[SevenNet-l3i5 (machine-learned potential)] C₂Ge₂Nb₃Ti (P3m1): cell volume per atom = 14 A^3/atom
[r2SCAN] Cu₂Mg₄Y₃ (C2/m): lattice parameter along the a axis = 15.62 Å, unit cell dimension b = 3.578 Å, lattice parameter c = 7.671 Å, density ρ = 3.821 g/cm^3, mean NN distance = 2.778 Å, interaxial angle β in the conventional cell = 95.21 degrees
[PBEsol] Co₃Hf₄Ir₄NiZr₄ (P4̄3m) (remark: not the ground state): magnetization M = 0.2 μB/atom
[PBEsol] Zr4IrGa (I422): enthalpy of formation = -0.6 eV/atom